At the DFT-HSE06 level, the RuWV$_4$(100) surface (Cmmm, #65) (10.5 Å film) shows a WF of 4.73 eV.
At the DFT-r2SCAN level, the (110) surface of Ta2WMn (P4/mmm) (4.4 Å film) (remark: doubtful) shows a WF of 4.67 eV.
At the HISS level, the (101) surface of Ba2La4As3N2 (I4/mmm) (9.5 Å film) shows a WF of 2.25 eV.
According to DFT-r2SCAN, the IrBa$_2$O$_4$(100) surface (I4/mmm, #139) (8.0 Å film) has a WF of 3.11 eV.
At the BEEF-vdW level, the (010) surface of Ru3Co2Ni2 (Cm) (5.1 Å film) shows a WF of 4.70 eV.
At the HSEsol level, the (100) surface of GaSb (I-4m2) (5.5 Å film) (remark: doubtful) shows a WF of 4.58 eV. Measurements on GaSb (F-43m) find a work function of 4 eV (single crystal, (100) face, p-type).
At the DFT-HSE06 level, the (010) surface of TiMo3 (Immm) (4.4 Å film) shows a WF of 4.48 eV.
According to BEEF-vdW, the SnPdAuAg(110) surface (F$\bar{4}$3m, #216) (4.6 Å film) has a WF of 4.53 eV.
According to DFT-HSE06, the MnBiSe$_3$(010) surface (P2$_1$/m, #11) (5.5 Å film) has a WF of 5.34 eV.
At the DFT-r2SCAN level, the SnMg$_4$Sb(101) surface (P4/mmm, #123) (15.7 Å film) shows a WF of 2.78 eV.
At the DFT-r2SCAN level, the (110) surface of Mg4Ag5Sn (P4/mmm) (4.8 Å film) shows a WF of 3.94 eV.
According to DFT-PBEsol, the (110) surface of Y5CuTe4 (I4/m) (6.7 Å film) has a WF of 3.50 eV.